Simulation summary

According to r²SCAN on HSE06 geometries, the Ge–H complex (Ge_Al–H_i) in wurtzite aluminium nitride (space group P63mc) (q = -1, S = 1/2, approximate Cs symmetry) (remark: this charge is never the stable one) has a net spin on all the Al atoms of 0.10 electrons, a net spin on all the Ge atoms of 0.30 electrons, a net spin on all the H atoms of 0.01 electrons and a net spin on all the N atoms of 0.60 electrons. At the LAK on r²SCAN geometries level, In2O3:B (Ia-3, [B] = 9.5×10²⁰ cm⁻³, 3.12% of In sites) (periodically repeated neutral dopants, site with 6 O neighbors and point symmetry 1, r2SCAN lattice constants of the pristine host, no SOC) (remark: not checked against measurements; another form is close in energy, and other methods may prefer it) shows a dopant scattering potential for electrons (rms matrix element times cell volume, between states 0.62 Å⁻¹ apart and 1.21 eV from the band edge) of 74 eV Å³. According to PBEsol, the band of the bend of SH bonded to Ge (mixed with the rock of CH3 bonded to Si; one mode per cell) at the reacting site after the step S-H* + SiMe3(NMe2) → S-SiMe3* + HNMe2 on SH/H-terminated Ge(100)-(2×1) (one of each per dimer, all SH on the same side of the dimer row) (lateral cell size 1.3 nm²) (remark: not checked against measurements; the product may have lower forms; rough, from few k-points) has an infrared intensity (per cell, summed over both in-plane directions) of 130 km/mol. At the rev-vdW-DF2 level, the band of the O-H stretch of hydrogen-bonded OH bonded to Si (one mode per cell) at the reacting site before the step O-H* + O-Ru(C5H5)* → (O)2Ru* + CpH (earlier: RuCp2 binds at O-H and loses Cp as CpH) on amorphous SiO2 with a surface OH density of 4.1 nm⁻² (lateral cell size 1.5 nm²) (remark: one small patch, and a learned potential made the glass) shows a mean length of the stretching bonds of 0.988 Å. According to rev-vdW-DF2//r²SCAN+rVV10, the reaction Hf* + 4 Cl* + PF3(g) → Hf vacancy + HfCl4(PF3)(g) at a top Hf atom (originally bonded to 4 O and 3 Cl) on chlorinated (-111) facet of m-HfO2 carrying 9.2 Cl per square nanometre (lateral cell area of 1.31 nm²) (remark: not checked against measurements; includes the strain of a crowded layer; may include a rearrangement of the surface) has an overall reaction energy per atom removed of 0.61 eV. At the RPBE on rescaled r²SCAN geometries level, a F interstitial defect (F_i) in niobium subnitride (space group P-31m) (P_HF = P_H2 = 1 bar, solid solution only, compounds not considered) (remark: not checked against measurements) shows a log10 of the solubility in F atoms per host atom (100 °C) of -40.7, a log10 of the solubility in F atoms per host atom (400 °C) of -24.8 and a log10 of the solubility in F atoms per host atom (800 °C) of -17.3. At the r²SCAN+rVV10 level, an isolated slab with 6 metal-atom layers built from bulk ferroelectric Pca21 Hf0.5Zr0.5O2 in the (001) orientation (polarization parallel to c, Hf and Zr on alternate planes, 1×2 cell, 2 × (OH⁻ added at the polarization's positive face, H⁺ added at its negative face), 2 Lu substituting Hf and 1 O vacancy per 53 Å² cell, dopants in the outermost cation layer at the polarization's negative face) (remark: this method missed its lab check; includes a rearrangement of a face with the dopants in the middle) shows a segregation energy from the film's middle (negative if favorable) of -0.258 eV per Lu. According to PBEsol ΔSCF on r²SCAN+rVV10 geometries, a C atom (in C5H2F6O2; bonded to O and 2 C, and to Si of the surface) of reacted hexafluoroacetylacetone (enol) (inserted into a surface Si-Si bond) on Si(100)-(2×1) with the dangling bond of every dimer atom saturated by one F (surface coverage 0.85 nm⁻²) (remark: not checked against measurements; other products may be lower) has a core-level C 1s binding-energy shift (relative to C bonded to O and 2 C in gaseous Hhfac, 1.31, 1.36 and 1.52 Å from its heavy neighbours) of -1.49 eV.